LaLuSe3 (Cmcm)
functional: r2SCAN+rVV10
density: 6.94 g cm⁻³
energy relative to the most stable decomposition products: -10 meV atom⁻¹
cohesive energy: 5.63 eV atom⁻¹

CsCl-type CaPd (Pm-3m, No. 221)
functional: DFT-PBE
density: 5.50 g cm⁻³
energy relative to the most stable decomposition products: -10 meV atom⁻¹
cohesive energy: 3.47 eV atom⁻¹
D(E_F): 0.37 per eV per atom

WC-type tantalum arsenide
functional: r2SCAN+rVV10
density: 12.35 g cm⁻³
energy relative to the most stable decomposition products: -64 meV atom⁻¹
cohesive energy: 6.36 eV atom⁻¹
D(E_F): 0.14 per eV per atom

BaSnAs2O6 (R-3m, No. 166)
functional: DFT-PBEsol
density: 5.53 g cm⁻³

LaN2 (I4/mmm), no spin
functional: DFT-PBE
density: 6.33 g cm⁻³
cohesive energy: 5.75 eV atom⁻¹
D(E_F): 0.68 per eV per atom

Li3NpO5 (Cmcm, No. 63)
functional: r2SCAN+rVV10
density: 5.11 g cm⁻³
cohesive energy: 5.12 eV atom⁻¹

Y3GaPI (P3m1, No. 156)
functional: DFT-r2SCAN
density: 5.13 g cm⁻³
energy relative to the most stable decomposition products: 150 meV atom⁻¹
cohesive energy: 4.48 eV atom⁻¹
D(E_F): 0.74 per eV per atom

sodium tetrabromogallate (P212121, No. 19)
functional: r2SCAN+rVV10
density: 3.82 g cm⁻³
cohesive energy: 2.93 eV atom⁻¹

K3BO3 (P21/c, No. 14)
functional: r2SCAN+rVV10
density: 2.63 g cm⁻³
energy relative to the most stable decomposition products: -88 meV atom⁻¹
cohesive energy: 4.66 eV atom⁻¹

Cs3BrCl2 (P4/mmm)
functional: r2SCAN+rVV10
density: 4.27 g cm⁻³
energy relative to the most stable decomposition products: 3 meV atom⁻¹
cohesive energy: 3.32 eV atom⁻¹

LaRuGa (P4/nmm, No. 129)
functional: DFT-r2SCAN
density: 7.48 g cm⁻³
energy relative to the most stable decomposition products: -59 meV atom⁻¹
cohesive energy: 4.95 eV atom⁻¹
D(E_F): 0.36 per eV per atom

NpAu2Cd2 (C2/m, No. 12)
functional: DFT-r2SCAN
density: 12.91 g cm⁻³
cohesive energy: 3.06 eV atom⁻¹
D(E_F): 0.425 per eV per atom